1. GaMo2C MAX phase, (0001)-plane biaxial strain: -1.2%: PBEsol (remark: doubtful) E(ε) − E(0) 2.495 meV per atom
2. PtTiS4 (P3m1): MACE-MPA-0+D3(BJ) (machine-learned potential) average volume per atom 19 A^3/atom
3. Mg3AsBi (Cmme), P = 2 GPa: PBE average volume per atom 26 A^3/atom
4. Mo2NbTi (Imm2), +1.6% [100] uniaxial strain: PET-OMat-S (machine-learned potential) E(ε) − E(0) 2.654 meV per atom, σ (uniaxial, tension positive) 3.226 GPa
5. LaLiTi2O6 (P4/mmm): r2SCAN+D3(BJ) calculated minimum direct energy gap 2.671 eV
6. SnHfN2 (Ima2): HSE06@PBE calculated bandgap energy 2.2 eV
7. ZnGa2Te4 (Aem2): PBE average volume per atom 32 A^3/atom
8. WNbS4 (P-3m1): PBE+D3(BJ) average volume per atom 18 A^3/atom
9. Cu2InAlO4 (C2/m), +1% uniaxial strain along [100], other dimensions held: PBEsol calculated minimum direct energy gap 1.095 eV
10. Sn4S2SeTe (Pm), (100)-plane biaxial strain: +1%: LDA calculated bandgap energy 0.5 eV
11. ordered Ta0.5Nb0.5C (P-6): WC ΔHf -0.1 eV per atom
12. beta-K2SO4-type Ba2SiO4, P = 1.5 GPa: PBEsol calculated minimum direct energy gap 4.949 eV